{"formula": "Cu₄RuNb", "sg": "F4̄3m", "case": "ruthenium-site palladium (Pd_Ru), 12.5% Pd", "xc": "MVS", "density of states within about 0.4 eV of the Fermi level [states/eV per atom]": 0.536}
{"formula": "ZrTiCuS₄", "sg": "Imma", "case": "neutral vacant titanium site (Vac_Ti), 28-atom cell", "xc": "HSE06", "remark": "doubtful: the average over energy may be far from the value at the Fermi level itself, and can even change the other way", "density of states within about 0.4 eV of the Fermi level [states/eV per atom]": 0.049}
{"formula": "Ba₄Ge₂O", "sg": "P2₁/m", "case": "germanium-site arsenic (As_Ge) (site 2 of 2), 25% As", "xc": "PBEsol", "density of states within about 0.4 eV of the Fermi level [states/eV per atom]": 0.423}
{"formula": "NiPt2I9", "sg": "P321", "xc": "PBEsol", "density of states within about 0.4 eV of the Fermi level [states/eV per atom]": 0.794, "spin polarisation near the Fermi level [%]": -17.10, "largest spin moment on one atom [μB]": 0.690}
{"formula": "Zr₃Mg", "sg": "P4/mmm", "xc": "SOGGA", "density of states within about 0.4 eV of the Fermi level [states/eV per atom]": 1.000}
{"formula": "Al₂Pt₂Co₃Ti₃", "sg": "C2/m", "xc": "GAM", "density of states within about 0.4 eV of the Fermi level [states/eV per atom]": 0.860, "spin polarisation near the Fermi level [%]": 8.01, "largest spin moment on one atom [μB]": 1.473}
{"formula": "Bi₂Pt₃Se₂", "sg": "I2₁3", "case": "selenium-site bromine (Br_Se), 1 in 8", "xc": "HSE06", "density of states within about 0.4 eV of the Fermi level [states/eV per atom]": 0.193}
{"formula": "Zr₂Y₃CaN₆", "sg": "C2/m", "xc": "HSE06", "density of states within about 0.4 eV of the Fermi level [states/eV per atom]": 0.127}
{"formula": "Sc2Rh5B2Ge", "sg": "P4/mbm", "case": "Ti substituting for Sc, 1 in 8", "xc": "HSE06", "density of states within about 0.4 eV of the Fermi level [states/eV per atom]": 0.192}
{"formula": "C15 ytterbium dialuminide", "case": "neutral oxygen interstitial (Oᵢ), 24-atom cell", "xc": "PBEsol", "remark": "doubtful: the average over energy may be far from the value at the Fermi level itself, and can even change the other way", "density of states within about 0.4 eV of the Fermi level [states/eV per atom]": 2.987}
{"formula": "Al₄Ag₂MoNb", "sg": "Pmm2", "xc": "r2SCAN+SOC", "density of states within about 0.4 eV of the Fermi level [states/eV per atom]": 0.634}
{"formula": "Cu₃SiTe₄", "sg": "I4̄2m", "case": "neutral vacant copper site (Vac_Cu) (site 2 of 2), 32-atom cell", "xc": "PBEsol", "density of states within about 0.4 eV of the Fermi level [states/eV per atom]": 0.488}
{"formula": "RhPd4", "sg": "R-3m", "case": "neutral Pd vacancy (next to 9 Pd and 3 Rh), 35-atom cell", "xc": "HSE06", "density of states within about 0.4 eV of the Fermi level [states/eV per atom]": 1.124}
{"formula": "Al₃PtIrMo₃", "sg": "R3", "case": "neutral iridium on the aluminum site (Ir_Al), 32-atom cell", "xc": "HSE06", "density of states within about 0.4 eV of the Fermi level [states/eV per atom]": 0.572}
{"formula": "TiO", "sg": "P-62m", "case": "Na substituting for Ti (6-fold site), 1 in 18", "xc": "HSE06", "density of states within about 0.4 eV of the Fermi level [states/eV per atom]": 0.162}
{"formula": "In4Ga3As2Sb5", "sg": "P1", "xc": "GAM", "density of states within about 0.4 eV of the Fermi level [states/eV per atom]": 0.514}